First-principles data

| crystal | symmetry | functional | bulk modulus K [GPa] |
|---|---|---|---|
| ordered MgSn0.5Si0.5P2 | No. 82 | MACE-MPA-0 (machine-learned potential) | 77 |
| SrBe2PAs | I4mm | r²SCAN | 70 |
| In2PbBr6 | No. 146 | LDA | 11 |
| HfTa3Ga4Sb4 | No. 107 | GGA-PBEsol | 129 |
| Mg2BeHgTe4 | No. 111 | MACE-MPA-0 (machine-learned potential) | 39 |
| MnGeF6 | P-1 | PET-OMat-S (machine-learned potential) | 22 |
| Pd5AgS | No. 123 | PET-OMat-S (machine-learned potential) | 138 |
| CuHfN2 | No. 141 | PET-OMat-S (machine-learned potential) | 177 |
| BaCa2Zn3O3S3 | No. 146 | GGA-PBEsol | 71 |
| MgLaPt2Al2 | No. 164 | MACE-MPA-0 (machine-learned potential) | 85 |
| KRbAuBr3F | No. 6 | SevenNet-l3i5 (machine-learned potential) | 8 |
| ordered Mg0.25Hg0.25Zn0.5S | No. 156 | GGA-PBEsol | 66 |
| Bi4Se4ICl3 | Cm | PET-MAD-S 1.6+D3(BJ) (machine-learned potential) | 21 |
| Co3PdSi4 | No. 146 | PET-OMat-S (machine-learned potential) | 199 |
| Ti3N | No. 182 | HSE06 | 181 |
| TaHf4VC3 | No. 156 | PET-OMat-S (machine-learned potential) | 157 |
| Pd6Ag3AuSn2 | Cm | GGA-PBEsol | 157 |
| BaAg2InSn | No. 119 | GGA-PBEsol | 54 |
| W2TaMo3 | No. 99 | PET-OMat-S (machine-learned potential) | 257 |
| LaPtSiN | No. 129 | PET-OMat-S (machine-learned potential) | 140 |
| VTiSi | No. 129 | GGA-PBEsol | 161 |
| Na2YScTe4 | P2/m | PBEsol+D3(BJ)-ATM | 39 |
| Sc4IrZn3 | No. 123 | HSE06 | 97 |
| NbPt | No. 123 | PET-OMAD-S (machine-learned potential) | 219 |
| YTiCu | No. 129 | MACE-MPA-0 (machine-learned potential) | 65 |
| Zr2PdBi3 | No. 115 | GGA-PBEsol | 97 |
| CaMgIn | No. 139 | PET-OMat-S (machine-learned potential) | 32 |
| CsMg4PAs2 | No. 123 | GGA-PBEsol | 30 |
| Cs2NaTaTe4 | No. 121 | GGA-PBEsol | 13 |
| Pt7Au | Fm-3m | HSE06 | 258 |
| Ta3Ga2B2 | No. 71 | PET-OMAD-S (machine-learned potential) | 209 |
| AgTl3P2Se2 | No. 115 | PET-OMAD-S (machine-learned potential) | 52 |